DFT results

Formula & Case & Functional & Result \\
\hline
gaseous As2H4 & name: diarsane & ωB97M-V//ωB97X-D3(BJ) & proportion of As 4p character in the vertically ionised molecular orbital 82 %; proportion of As 4s character in the vertically ionised molecular orbital 13 %; root-mean-square orbital radius r$_{rms}$ of the electron removed by vertical ionization 2.0 angstrom \\
gaseous AsH2(vinyl) & name: vinylarsine & ωB97M-V//ωB97X-D3(BJ) & proportion of As 4p character in the vertically ionised molecular orbital 66 %; proportion of As 4s character in the vertically ionised molecular orbital 14 %; proportion of H 1s character in the vertically ionised molecular orbital 11 %; proportion of C 2p character in the vertically ionised molecular orbital 8 %; root-mean-square orbital radius r$_{rms}$ of the electron removed by vertical ionization 1.6 angstrom \\
gaseous As(CF3)2 & name: bis(trifluoromethyl)arsenic & ωB97M-V//ωB97X-D3(BJ) & proportion of As 4p character in the vertically ionised molecular orbital 90 %; proportion of F 2p character in the vertically ionised molecular orbital 6 %; root-mean-square orbital radius r$_{rms}$ of the electron removed by vertical ionization 1.5 angstrom \\
gaseous As(NH2)2 & name: diamidoarsenic & ωB97M-V//ωB97X-D3(BJ) & proportion of As 4p character in the vertically ionised molecular orbital 74 %; proportion of N 2p character in the vertically ionised molecular orbital 19 %; root-mean-square orbital radius r$_{rms}$ of the electron removed by vertical ionization 1.7 angstrom \\
gaseous AsHF & name: fluorohydridoarsenic & ωB97M-V//ωB97X-D3(BJ) & proportion of As 4p character in the vertically ionised molecular orbital 90 %; proportion of F 2p character in the vertically ionised molecular orbital 9 %; root-mean-square orbital radius r$_{rms}$ of the electron removed by vertical ionization 1.5 angstrom \\
gaseous TiF4(AsH3) & name: (arsine)tetrafluorotitanium & ωB97M-V//ωB97X-D3(BJ) & proportion of As 4p character in the vertically ionised molecular orbital 60 %; proportion of F 2p character in the vertically ionised molecular orbital 14 %; proportion of As 4s character in the vertically ionised molecular orbital 11 %; proportion of H 1s character in the vertically ionised molecular orbital 11 %; root-mean-square orbital radius r$_{rms}$ of the electron removed by vertical ionization 1.8 angstrom \\
gaseous AsClBr & name: bromochloroarsenic & ωB97M-V//ωB97X-D3(BJ) & proportion of As 4p character in the vertically ionised molecular orbital 72 %; proportion of Br 4p character in the vertically ionised molecular orbital 14 %; proportion of Cl 3p character in the vertically ionised molecular orbital 12 %; root-mean-square orbital radius r$_{rms}$ of the electron removed by vertical ionization 1.8 angstrom \\
gaseous As(SH) & name: (sulfanyl)arsenic & ωB97M-V//ωB97X-D3(BJ) & proportion of As 4p character in the vertically ionised molecular orbital 70 %; proportion of S 3p character in the vertically ionised molecular orbital 29 %; root-mean-square orbital radius r$_{rms}$ of the electron removed by vertical ionization 1.8 angstrom \\
gaseous TaF5(AsH3) & name: (arsine)pentafluorotantalum & ωB97M-V//ωB97X-D3(BJ) & proportion of As 4p character in the vertically ionised molecular orbital 55 %; proportion of F 2p character in the vertically ionised molecular orbital 19 %; proportion of H 1s character in the vertically ionised molecular orbital 10 %; proportion of As 4s character in the vertically ionised molecular orbital 8 %; root-mean-square orbital radius r$_{rms}$ of the electron removed by vertical ionization 1.9 angstrom \\
gaseous AsF2 & name: arsenic difluoride & ωB97M-V//ωB97X-D3(BJ) & proportion of As 4p character in the vertically ionised molecular orbital 82 %; proportion of F 2p character in the vertically ionised molecular orbital 15 %; root-mean-square orbital radius r$_{rms}$ of the electron removed by vertical ionization 1.5 angstrom \\
gaseous AsMe2Ph & name: dimethyl(phenyl)arsine & ωB97M-V//ωB97X-D3(BJ) & proportion of As 4p character in the vertically ionised molecular orbital 62 %; proportion of C 2p character in the vertically ionised molecular orbital 15 %; proportion of As 4s character in the vertically ionised molecular orbital 13 %; proportion of H 1s character in the vertically ionised molecular orbital 7 %; root-mean-square orbital radius r$_{rms}$ of the electron removed by vertical ionization 1.8 angstrom \\
gaseous AsH2(OMe) & name: methoxyarsine & ωB97M-V//ωB97X-D3(BJ) & proportion of As 4p character in the vertically ionised molecular orbital 62 %; proportion of H 1s character in the vertically ionised molecular orbital 15 %; proportion of As 4s character in the vertically ionised molecular orbital 15 %; root-mean-square orbital radius r$_{rms}$ of the electron removed by vertical ionization 1.6 angstrom \\